Calculations on CaYCo2Ge2 [P-3m1] with HSE yield a bulk elastic modulus of 86 GPa. Calculations on Pd₅ZnAs [P4/mmm] with PET-OMat-S (machine-learned potential) yield a bulk elastic modulus of 145 GPa. Calculations on MoCu₂ [C2/c] with GGA-PBEsol yield a bulk elastic modulus of 204 GPa. Calculations on ordered In₀.₄Ga₀.₆Sb [Imm2] with GGA-PBEsol yield a bulk elastic modulus of 47 GPa.